First-principles data

## hydroxylated α-cristobalite SiO₂(101) (single silanols, 4.9 OH/nm²), reaction O-GaEt(OH)* + H2O → O-Ga(OH)2* + C2H6 (co-reactant's ligand exchange; following O-H* + GaEt3 → O-GaEt2* + C2H6 and then O-GaEt2* + H2O → O-GaEt(OH)* + C2H6; the grafted Ga is bonded to one O and one OH of the surface), 1.63 nm² cell
HSE06-D3(BJ)//r²SCAN+rVV10 results
remark: not checked against measurements; includes a rearrangement of the surface
pre-reaction adsorption energy (negative = energetically favorable): -1.00 eV

## 2×1-reconstructed silicon (001) surface passivated with chlorine, reaction P(SiH3)3(g) + Cl* → P(SiH3)2* + SiH3Cl(g) (exchange with a surface group; the two bonds swap partners) at a surface Si atom, 2.36 nm² cell
r²SCAN+rVV10 results
remark: not checked against measurements
pre-reaction adsorption energy (negative = energetically favorable): -0.32 eV
overall reaction energy ΔE (isolated reactants → isolated products): -0.01 eV
ΔE (separated reactants → adsorbed products, before desorption): 0.29 eV